Simulation summary

Calculations on a surface Ga atom (bonded to 3 O, and to Cl of the adsorbate; 0.3 Å below the adsorbate-free surface's top heavy atom) beside reacted MoO2Cl2 (split into ClMoO2 (on Ga and O) and Cl (on Ga)) on bare β-Ga2O3(010) (coverage 0.73 per nm²) with PBEsol ΔSCF on r2SCAN+rVV10 geometries (remark: its lab check passed, but had no case like this; the surface is metastable, as it has a lower form; other products may be lower) yield a core-level Ga 2p3/2 binding-energy shift (relative to the substrate's own line) of 0.17 eV.